Computed values

Within r2SCAN, oxygen vacancy in amorphous InGaZnO4 (cooling rate 3 K/ps) (168-atom supercell, sample 5) (remark: a learned potential made the glass; not checked against measurements; the RPA puts such levels lower in energy; the neutral vacancy may ionise in a larger cell) is found to have a defect level +2/0 below EC (positive = below the CBM), with each charge state at its minimum-energy site of -0.41 eV.